Sc$_{5}$GeSe$_{5}$ (P-1), neutral interstitial scandium (Sc$_\text{i}$), relative to the pure elements, supercell of 33 atoms by PET-OMAD-S (machine-learned potential) → ΔE$_{f}$ -2.1 eV